{"compound": "Rh", "space_group": "Fm-3m", "system": "(111) cleavage through a layer of substitutional Ag on Rh sites, 4.0 Ag per nm² or 1 per 4 primitive cells of the plane, neutral cell, cut between atomic planes 2.19 Å apart", "method": "r2SCAN+rVV10 on r2SCAN geometries", "remark": "the same calculation in r2SCAN missed its lab check; r2SCAN probably overstates the clean faces' magnetism", "change in relaxed cleavage energy per silver atom (energy of segregation from the crystal to the cleaved surface, negative means embrittlement) [eV]": -1.03, "relative change in relaxed work of separation with respect to the pure crystal [%]": -12.4}